Calculated properties

TASK run on Cd4Hg3Se3Te4 (Cm), neutral tellurium vacancy (V_Te) (site 3 of 4), calculated in a cell of 42 atoms finished: theoretical largest eigenvalue gap in the neighborhood of the Fermi level = 0.730 eV, theoretical occupied-unoccupied gap = 0.730 eV
GGA-PBEsol run on Pb7SSe2Te4 (P1), tellurium-site bismuth (Bi_Te) (site 4 of 4), 1 out of 8 finished: theoretical largest eigenvalue gap in the neighborhood of the Fermi level = 0.201 eV, theoretical occupied-unoccupied gap = 0.000 eV
r2SCAN+rVV10 run on wolframite-type InVO4 (P2/c), Mn substituting for In, 1 in 4 (remark: doubtful) finished: theoretical largest eigenvalue gap in the neighborhood of the Fermi level = 0.656 eV
B3PW91 run on Ca6GeO8 (Fm-3m) finished: theoretical largest eigenvalue gap in the neighborhood of the Fermi level = 4.685 eV, theoretical occupied-unoccupied gap = 4.685 eV
HSE12 run on LiLuC2O6 (R-3), lutetium-site yttrium (Y_Lu), 1 out of 4 finished: theoretical largest eigenvalue gap in the neighborhood of the Fermi level = 7.125 eV, theoretical occupied-unoccupied gap = 7.125 eV
HSE run on RbZnP (P-6m2), Te substituting for P, 1 in 12 finished: theoretical largest eigenvalue gap in the neighborhood of the Fermi level = 1.420 eV, theoretical occupied-unoccupied gap = 0.000 eV
HSE run on kesterite-type Cu2ZnGeTe4, tellurium-site chlorine (Cl_Te), 1 out of 16 finished: theoretical largest eigenvalue gap in the neighborhood of the Fermi level = 0.366 eV, theoretical occupied-unoccupied gap = 0.000 eV
r2SCAN+D3(BJ)-ATM run on orthorhombic SiSe2 (Ibam), silicon-site copper (Cu_Si), 1 out of 12 finished: theoretical largest eigenvalue gap in the neighborhood of the Fermi level = 1.550 eV, theoretical occupied-unoccupied gap = 0.169 eV; vs experiment: undoped SiSe2 (phase not stated): band gap = 2.4 eV
HSE run on CaZn7O8 (P3m1), zinc-site lithium (Li_Zn) (site 1 of 3), Li doping level: 7.14% finished: theoretical largest eigenvalue gap in the neighborhood of the Fermi level = 2.956 eV, theoretical occupied-unoccupied gap = 0.000 eV
r²SCAN run on AuSnSbTe3 (P2_1/m) finished: theoretical largest eigenvalue gap in the neighborhood of the Fermi level = 0.567 eV, theoretical occupied-unoccupied gap = 0.567 eV
HSE run on K2NiF4-type Ba2ZrO4 finished: theoretical largest eigenvalue gap in the neighborhood of the Fermi level = 4.606 eV, theoretical occupied-unoccupied gap = 4.606 eV
r²SCAN run on Sc2Se3 (P-31c), neutral oxygen in an interstitial position (O_i), calculated in a cell of 40 atoms finished: theoretical largest eigenvalue gap in the neighborhood of the Fermi level = 1.274 eV, theoretical occupied-unoccupied gap = 1.274 eV; vs experiment: undoped Sc2Se3 (Fddd): band gap = 2.13 eV